First-principles data

Compound, System, Theory, Remark, Result
amorphous silicon sodium lithium oxide (Si0.5Na0.35Li0.15O1.25), -, r2SCAN+rVV10, a learned potential made the glass; this method failed its lab check; its conductivities tend to be low, k_AF (T = 100 K) 0.418 W/(m·K); k_AF (T = 150 K) 0.562 W/(m·K); k_AF (T = 200 K) 0.658 W/(m·K); k_AF (T = 250 K) 0.724 W/(m·K); k_AF (T = 400 K) 0.838 W/(m·K); k_AF (T = 500 K) 0.879 W/(m·K)
amorphous La37Sc24Ti23Zr16 oxide, -, r2SCAN+rVV10, a learned potential made the glass, harmonic heat capacity at 100 K 0.189 kJ/(kg K); harmonic heat capacity at 150 K 0.290 kJ/(kg K); harmonic heat capacity at 200 K 0.365 kJ/(kg K); harmonic heat capacity at 250 K 0.419 kJ/(kg K); harmonic heat capacity at room temperature 0.457 kJ/(kg K); harmonic heat capacity at 400 K 0.505 kJ/(kg K)
a-Si3N4, "tin substituting for silicon, site-averaged", HSE06, this method failed its lab check in oxides; a learned potential made the glass; the carrier often lies away from the defect, (+1/0) charge transition level above the VBM 0.37 eV; (+1/0) charge transition level below the CBM 3.84 eV
amorphous Zn68Ge19In13 oxide, -, r2SCAN+rVV10, a learned potential made the glass, harmonic heat capacity at 500 K 0.544 kJ/(kg K); harmonic heat capacity at 600 K 0.560 kJ/(kg K)
amorphous Nb78Ge22, -, r2SCAN, a learned potential made the glass; this method failed its lab check, thermal conductivity at room temperature 5.44 W/(m·K); 300 K electronic heat conductivity λ_e 4.75 W/(m·K); phonon thermal conductivity at room temperature 0.69 W/(m·K)
amorphous tin magnesium gallium oxide (Sn0.76Mg0.18Ga0.06O1.79), -, r2SCAN+rVV10, a learned potential made the glass; this method failed its lab check; its conductivities tend to be low, k_AF (T = 100 K) 0.430 W/(m·K); k_AF (T = 150 K) 0.587 W/(m·K); k_AF (T = 200 K) 0.698 W/(m·K); k_AF (T = 250 K) 0.776 W/(m·K); k_AF (T = 400 K) 0.899 W/(m·K); k_AF (T = 500 K) 0.937 W/(m·K)
amorphous Ta51Ti28Al16Nb5 oxide, -, r2SCAN+rVV10, a learned potential made the glass, Cahill-Pohl minimum thermal conductivity at room temperature 0.90 W/(m·K); high-temperature amorphous limit of thermal conductivity (Cahill–Pohl) 1.0 W/(m·K); P-wave velocity V_P 4.74 km s⁻¹; transverse elastic wave velocity 2.56 km s⁻¹
a-InGaZnO4, "germanium substituting for gallium, site-averaged", r2SCAN, the same calculation in HSE06 failed its lab check; a learned potential made the glass; only 2 of 6 sites gave a value, (+1/-1) charge transition level above the VBM 2.40 eV